Computed values

Q: What does r2SCAN+rVV10 give for AlMe2Cl adsorbed on fluorinated wurtzite ZnO(10-10), with 11.9 F per nm² (associative (non-dissociative) adsorption at 0.75 nm⁻²) (remark: the surface is metastable, as it has a lower form; at best metastable, as a reacted form is lower in r2SCAN+rVV10; a bond of the surface opens)?
A: The shortest adsorbate–surface Cl–Zn distance is 2.39 Å, the shortest adsorbate–surface Al–F distance is 1.77 Å and the largest change in Al–Cl bond distance upon adsorption is 0.325 Å.